Simulation summary

β-Si₃N₄ [P6₃/m, No. 176], Mg-Ti pair (Mg_Si–Ti_Si), charge state -1, total spin 1/2, approximate point group C1 by DD-PBE0 on HSE06 geometries => total magnesium spin population 0.00 electrons, total nitrogen spin population 0.99 electrons, total silicon spin population 0.01 electrons, total titanium spin population 0.00 electrons
periclase (MgO), Os atom occupying a Mg lattice site (Os_Mg), S = 1 center, net charge +2, near-D4h geometry by r²SCAN on HSE06 geometries => total magnesium spin population 0.02 electrons, total oxygen spin population 0.56 electrons, total osmium spin population 1.42 electrons